Compound; Symmetry; Case; Theory; Remark; Result
SrVO3; Pm-3m, #221; on the lattice of SrMoO3; HSE06; -; net magnetic moment 0.20 μB/atom
Pd6GeSi2; P-6, #174; -; r²SCAN; doubtful: it includes the strain energy of another functional's geometry; formation energy -0.65 eV/atom
MgZnO2; P3m1; P3m1 order with 50% unlike pairs; PBE; -; energy relative to the P3m1 order with 25% unlike pairs -4.034 meV/atom
Sc3GaO6; R3; -; WC; -; theoretical band gap 4.33 eV
NiCuAl2; P4/mmm, #123; -2% biaxial strain in the (001) plane; revPBE; -; "density of states within about 0.2 eV of the Fermi level 0.222 states/eV per atom; mean Fermi velocity 8.853 10⁵ m/s"
MgZn2O3; Imm2, #44; +2% biaxial strain in the (001) plane; PBE; -; static dielectric constant 8.7
HfTiN2; Pmmn; at 4.5 GPa; PBE; -; "lattice constant a 3.045 Å; lattice constant b 5.274 Å; lattice constant c 5.237 Å; density 10.04 g/cm³; mean distance to the nearest neighbour 2.172 Å; shortest distance from Hf to its first shell of neighbours 2.216 Å"
MoMnZnAl9; P-6m2, #187; -; PBE; -; volume 16.1 Å³/atom
RuNi3Ge2Si2; Pm, #6; -; MS2; -; volume 12.8 Å³/atom
Ba2HfTiO6; Fm-3m, #225; -; r2SCAN0; -; theoretical smallest direct gap 5.042 eV
strontium dicarbide; C2/c, #15; on the lattice of CaC2; PBEsol; -; theoretical band gap 1.35 eV
CdBrI; -; sheet; PBEsol; without LO-TO splitting; highest zone-center phonon frequency 163 cm-1